amorphous InZnO_x (In/Zn = 1/2), Zn atom (neighbours O at 1.92, 1.93 and 1.95 Å; H at 1.68 Å; nearest metal In at 2.99 Å; 1.68 Å from the defect) at an O vacancy holding two H (charge 0; as two H on metals; the missing O was bonded to 2 In and 1 Zn; nearest metals Zn at 1.8 Å, In at 1.9 Å, In at 2.4 Å, In at 3.1 Å and Zn at 3.6 Å); LAK ΔSCF on r2SCAN geometries (remark: not checked against measurements; a learned potential made the glass); Zn 2p core-level binding energy shift relative to the Zn average in the defect-free film 0.31 eV
amorphous Al2O3 on an amorphous InGaZnO4 substrate, Zn atom (bonded to 3 O at 1.90 to 1.92 Å; 2.7 Å from the defect's centre; 1.7 Å into the amorphous InGaZnO4 from the interface) at an O vacancy with added S (charge +6; 2.3 Å into the amorphous InGaZnO4 from the interface) in a stack; HSE06 ΔSCF (remark: atoms' shifts narrowly missed their lab check; one small model of the interface; includes a wider rearrangement of the stack; an unsure alignment; atoms move off their sites; the passivant doesn't stay bonded at the defect); E_B(Zn 2p, with defect) − E_B(Zn 2p, same atom without defect) 1.43 eV
amorphous InGaZnO4 of low density (5.24 g/cm³), Zn atom (with a share of the trapped electrons; neighbours O at 1.95, 2.00 and 2.27 Å; nearest metal Ga at 2.35 Å; 2.57 Å from the defect) at interstitial H (charge -1; as a hydroxyl; nearest metals Zn at 2.6 Å, In at 2.7 Å, Ga at 3.4 Å, Ga at 3.5 Å and Zn at 3.6 Å); HSE06 ΔSCF on r2SCAN geometries (remark: not checked against measurements; a learned potential made the glass; metals trap two of the electrons, and in HSE06 such forms are almost never as stable as charge +1; includes a lasting rearrangement of the glass; without the cell's charged background, about 0.2 eV higher per unit of positive charge); Zn 2p core-level binding energy shift relative to the Zn average in the defect-free film 0.24 eV
zinc monoselenide, nearest-neighbor H_i–V_Zn pair, charge -1, atom: Zn with 4 Se at 2.40 to 2.49 Å, 3.9 Å from the defect; PBEsol ΔSCF on r2SCAN geometries (remark: such values missed their lab check, which had only other elements); ΔE_B(Zn 2p) relative to the perfect crystal -0.48 eV
amorphous In-Ga-Zn oxide (In:Ga:Zn = 2:3:1), Zn atom (neighbours O at 1.93, 1.98 and 2.04 Å; H at 1.70 Å; nearest metal In at 2.88 Å; 1.7 Å from the defect) at an O vacancy holding one H (charge -1; as H on metal; the missing O was bonded to 2 In, 1 Ga and 1 Zn; nearest metals In at 1.7 Å, Zn at 2.2 Å, Ga at 2.3 Å, In at 3.1 Å and Ga at 3.4 Å); HSE06 ΔSCF on r2SCAN geometries (remark: not checked against measurements; a learned potential made the glass; it may ionize in a larger cell; metals trap two of the electrons, and in HSE06 such forms are almost never as stable as charge +1; without the cell's charged background, about 0.2 eV higher per unit of positive charge); Zn 2p core-level binding energy shift relative to the Zn average in the defect-free film -0.28 eV
simulation model 2 of a non-crystalline SiO2 layer over non-crystalline InGaZnO4, Zn atom (bonded to 4 O at 1.90 to 2.09 Å; 3.2 Å from the defect's centre; 1.8 Å into the amorphous InGaZnO4 from the interface) at an O vacancy with added F (charge +1; 4.0 Å into the amorphous InGaZnO4 from the interface) in a stack; r2SCAN ΔSCF on HSE06 geometries (remark: atoms' shifts narrowly missed their lab check; one small model of the interface; includes a wider rearrangement of the stack; atoms move off their sites); E_B(Zn 2p, with defect) − E_B(Zn 2p, same atom without defect) -0.04 eV
amorphous phase of In-Ga-Zn-O with 1:3:6 cation stoichiometry, Zn atom (with a share of the trapped electrons; neighbours O at 1.98, 2.04 and 2.18 Å; nearest metal Ga at 2.61 Å; 1.67 Å from the defect) at an O vacancy (charge 0; the missing O was bonded to 1 Ga and 3 Zn; nearest metals Ga at 1.6 Å, Zn at 1.7 Å, Zn at 1.8 Å, Zn at 2.7 Å and Zn at 3.0 Å); LAK ΔSCF on r2SCAN geometries (remark: not checked against measurements; a learned potential made the glass); Zn 2p core-level binding energy shift relative to the Zn average in the defect-free film 0.29 eV
sphalerite (zinc monosulfide), V_Zn, charge -2, atom: Zn with 4 S at 2.26 to 2.37 Å, 3.7 Å from the defect; HSE06 ΔSCF on r2SCAN geometries (remark: such values missed their lab check, which had only other elements); ΔE_B(Zn 2p) relative to the perfect crystal -0.94 eV